Crystal	Space group	System	Functional	Quadrupole coupling eQVzz/h of ⁷³Ge [MHz]	Net spin on the atom (in its Voronoi cell) [electrons]
rutile GeO2	P42/mnm	Ni on Ge's site, charge -2, spin 1, about D2h symmetry, nucleus: Ge with 6 O at 1.80 to 1.93 Å, 3.43 Å from the atom with the most spin, mean of 4 alike	PBEsol on HSE06 geometries	30.5	0.004